First-principles data

orthorhombic Cu<sub>2</sub>GeSe<sub>3</sub> [Imm2], selenium-site nitrogen (next to 2 Cu and 2 Ge), on 1 of 15 sublattice sites by PET-OMAD-S (machine-learned potential) => substitution energy 1.07 eV
NbTe<sub>2</sub>, niobium-site indium in a sheet, on 1 of 12 sublattice sites by r²SCAN => substitution energy 1.90 eV